Task: estimate the DFT-PBE result for calcite-type VBO3 in R-3c.
Answer: density of electronic states g(E) within roughly 0.2 eV on either side of the Fermi level 0.346 states/eV per atom, spin polarization near the Fermi level 100 % and maximum atom-resolved spin moment 2.180 μ_B

Task: estimate the rev-vdW-DF2 result for hexagonal B3N2As in #187.
Answer: E_f 0.4 eV atom⁻¹

Q: What does HSE06@PBE give for orthorhombic GeC in #58?
A: The calculated smallest direct gap is 1.845 eV.

Task: estimate the DFT (LDA) result for tetragonal Rb2KTaO8 in #121 (remark: doubtful: it includes the strain energy of another functional's geometry).
Answer: E_f -1.7 eV atom⁻¹